rev-vdW-DF2 gives (CH3)2NNH2* → N(CH3)2* + NH2* on CO/Ru(0001) (CO precoverage = 9.8 nm⁻²) (1.02 nm² surface supercell) (remark: the layer rearranges into a higher form than its reference, and a lower one may exist) a TS bond distance of the cleaving N–N bond of 2.33 Å, a rigid-slab imaginary frequency at the first-order saddle point, given as a positive number of 154 cm-1, a Bader charge on the adsorbate in the transition state (net) of -0.03 e and a zero-point vibrational energy correction to the forward reaction barrier of -0.13 eV.